Q: What does r²SCAN give for a Re atom occupying a Nb lattice site in Ba3SrNb2O9 (P-3m1) (16.7% Re)?
A: The total magnetic moment per cell is 2 Bohr magnetons.

Task: estimate the HSE06 result for a neutral Al vacancy defect (next to 9 Al and 3 Cu) in CoCuAl3 (R3m) (35-atom cell, from the pure elements) (remark: doubtful: it includes the strain energy of another functional's geometry).
Answer: ΔEf 0.87 eV

Task: estimate the r²SCAN result for CoAgAl2 (I-4m2).
Answer: lattice parameter along the a axis 3.664 angstrom, unit cell dimension c 8.162 angstrom, calculated density 6.690 g/cc, average distance from each atom to its closest neighbor 2.591 angstrom and smallest interatomic separation 2.591 angstrom

Q: What does GGA-PBEsol give for a neutral O vacancy defect in Ba2YbReO6 (Fm-3m) (40-atom cell, from the pure elements)?
A: The ΔEf is 5.69 eV.

Q: What does HSE06 give for In2MnNiO6 (P2_1/c)?
A: The calculated bandgap is 2.92 eV.

Task: estimate the r²SCAN result for a neutral Hf vacancy (6-fold site) in Hf5AlSn2 (C2/c) (32-atom cell).
Answer: largest host-atom relaxation distance 0.223 angstrom

Task: estimate the r²SCAN result for Hf3SiN (Cmcm).
Answer: ΔHf -1.25 eV/atom

Q: What does PET-OMat-S (machine-learned potential) give for a Sc atom occupying a Zn lattice site in kesterite copper zinc germanium sulfide (I-4) (1 in 5)?
A: The ΔE_sub is -1.62 eV.